Computed values

Within ωB97M(2) with measured sublimation enthalpies, the reaction Ru(EtCp)(dmpd)(g) + 38 O3(g) → Ru(s) + 14 CO2(g) + 38 O2(g) + 10 H2O(g) (dmpd: 2,4-dimethylpentadienyl) (remark: the same calculation in ωB97M-V missed its lab check) is found to have a reaction enthalpy at 298 K of -151.98 eV. Mo(CH₂CHCHCH₂)₃(g) + 6 N₂H₄(g) → Mo(s) + 12 HCN(g) + 15 H₂(g) was studied in CCSD(T) with measured sublimation enthalpies, where its reaction enthalpy at 298 K equals 6.57 eV.